First-principles data

When gaseous SnCl3(SMe) (name: trichloro(methanethiolato)tin) is calculated with binary-encounter-Bethe (BEB) theory on Hartree-Fock orbitals with an ωB97M-V threshold (remark: not checked against measurements), the total electron-impact ionization cross section at 70 eV is 18.2 Å², the total electron-impact ionization cross section at 100 eV is 17.4 Å², the total electron-impact ionization cross section at 200 eV is 13.3 Å², the total electron-impact ionization cross section at 500 eV is 7.59 Å² and the total electron-impact ionization cross section at 1000 eV is 4.54 Å².